Calculated properties

NaSc3S4 (No. 186)
functional: r2SCAN+rVV10
energy of formation: -2.08 eV/atom